Calculated properties

Al5NiPd4 [#123], indium-for-aluminum substitution (In_{Al}) (site 1 of 3), 1-in-20 replacement
functional: r²SCAN
substitution energy: 1.01 eV

Ni4Si4Zr3 [#71], neutral silicon self-interstitial (Si_{i}), 33-atom simulation cell
functional: r²SCAN
electronic density of states near the Fermi level (within about 0.4 eV): 0.406 states/eV per atom

TaNbVC2 [R3m], P substituting for C (next to 3 Ta and 3 V), 1 in 14
functional: r2SCAN+SOC
electronic density of states near the Fermi level (within about 0.4 eV): 0.454 states/eV per atom

AlO6RuSr [#149]
functional: r²SCAN
a-axis length: 5.021 Å
c-axis length: 5.351 Å

B2C8CuN8 [#12], two-dimensional crystal, 2L
functional: r2SCAN+D3(BJ)-ATM
EA: 7.55 eV

Al8Ge [#139], gallium-for-aluminum substitution (Ga_{Al}) (next to 11 Al and 1 Ge), 1-in-24 replacement
functional: HSE
electronic density of states near the Fermi level (within about 0.4 eV): 0.336 states/eV per atom

Ag2InY3 [#123], (110) facet, t_film = 10.2 Å
functional: SevenNet-l3i5 (machine-learned potential)
E_surf: 0.64 J/m²

ordered Ba0.5Ca0.5As [#189]
functional: r²SCAN
volume: 31.5 Å3/atom

CaNiO8Pt3 [#166], neutral calcium-on-platinum antisite defect (Ca_{Pt}), 26-atom simulation cell
functional: r2SCANh
theoretical maximum bandgap in the neighbourhood of the Fermi energy: 1.017 eV
theoretical energy separation between the highest filled and lowest empty states: 0.373 eV
cell spin magnetic moment: 4 Bohr magnetons
maximum local spin moment: 1.749 Bohr magnetons

CuPt4Sn [#12]
functional: BEEF-vdW
electronic density of states near the Fermi level (within about 0.2 eV): 0.487 states/eV per atom

Ge2RuZr2 [#127], (100) facet, t_film = 9.7 Å
functional: r²SCAN
electronic density of states near the Fermi level (within about 0.2 eV): 0.663 states/eV per atom

AuCaGeY [#216], gallium-for-germanium substitution (Ga_{Ge}), 1-in-8 replacement
functional: optB88-vdW
remark: doubtful: it includes the strain energy of another functional's geometry
substitution energy: 0.18 eV

Ba2SnSrTe4 [#38]
functional: HSE
theoretical band-gap energy: 1.46 eV

AuBa2Se [#63], (001) facet, t_film = 11.8 Å
functional: HSE
theoretical band-gap energy: 0.00 eV

MoTa3 [#11], (100) facet, t_film = 10.6 Å
functional: HSE
theoretical band-gap energy: 0.00 eV

Ta7V6 [#166], (10-11) facet, t_film = 4.3 Å
functional: HSE
remark: doubtful: it includes the strain energy of another functional's geometry
E_surf: 3.04 J/m²

Cu2TaZn3 [#123]
functional: PET-MAD-S 1.6 (machine-learned potential)
elastic stiffness c44: 108.5 GPa
isotropic Poisson ratio (VRH): 0.336
v_L (polycrystal): 4.387 km s⁻¹
S-wave velocity of the polycrystalline material: 2.182 km s⁻¹
elastic Debye temperature θ_D: 306.0 K

AgAu2Ca3In3 [#189]
functional: r2SCAN+SOC
remark: doubtful: it includes the strain energy of another functional's geometry
E_f: -0.67 eV per atom

In3Al2N3As2 [Cm], neutral Al vacancy (3-fold site), 30-atom cell, from the pure elements
functional: GGA-PBEsol
E_form: 4.38 eV

F6NaPdTl2 [#139]
functional: optPBE-vdW
electronic density of states near the Fermi level (within about 0.4 eV): 0.314 states/eV per atom

Cl6Fr2Ni [#225], (110) facet, t_film = 14.5 Å
functional: GGA-PBEsol
EA: 5.92 eV

CoC6N6H8O2 [#12]
functional: rVV10
theoretical energy separation between the highest filled and lowest empty states: 0.584 eV

AsBi3Te3 [#11], (010) facet, t_film = 4.3 Å
functional: GGA-PBEsol
E_surf: 0.26 J/m²

FeNb2PtSn2 [#122]
functional: HSE
elastic stiffness c44: 72.60 GPa
isotropic Poisson ratio (VRH): 0.318
v_L (polycrystal): 5.277 km s⁻¹
S-wave velocity of the polycrystalline material: 2.726 km s⁻¹
elastic Debye temperature θ_D: 343.0 K

CoAg [P3m1], (11-20) surface, 8.1 Å film
functional: HSE
remark: doubtful: it includes the strain energy of another functional's geometry
E_surf: 1.11 J/m²

S6Se2Sn3Ti [#5], antimony-for-selenium substitution (Sb_{Se}), 1-in-4 replacement
functional: AM05
theoretical energy separation between the highest filled and lowest empty states: 0.000 eV

Cu3GaAl2Se6 [C2], P substituting for Se (site 4 of 6), 1 in 12
functional: DFT-LDA
remark: doubtful: it includes the strain energy of another functional's geometry
substitution energy: 0.99 eV

ilmenite-type MgO3Ti, copper-for-titanium substitution (Cu_{Ti}), 1-in-14 replacement
functional: AM05
cell spin magnetic moment: 1 Bohr magnetons
maximum local spin moment: 0.381 Bohr magnetons

O3SiSr [#221], neutral interstitial fluorine atom (F_{i}), 40-atom simulation cell
functional: r²SCAN
cell spin magnetic moment: 1 Bohr magnetons
maximum local spin moment: 0.437 Bohr magnetons

Ca2PPt [#38], (010) facet, t_film = 6.4 Å
functional: GGA-PBEsol
vacuum work function: 3.57 eV

Fr2AgAuCl6 [I4/mmm], neutral Cl vacancy (next to 1 Ag), 30-atom cell
functional: r²SCAN
average outward displacement of the defect's nearest neighbors: 0.166 Å
greatest distance moved by any host atom: 0.273 Å

antiferrodistortive O3SrTi, cadmium-for-titanium substitution (Cd_{Ti}), 1-in-8 replacement
functional: r²SCAN
remark: doubtful: the moment doesn't fit the electron count, so bands are partly filled on this k-mesh
cell spin magnetic moment: 1.111 Bohr magnetons
maximum local spin moment: 0.064 Bohr magnetons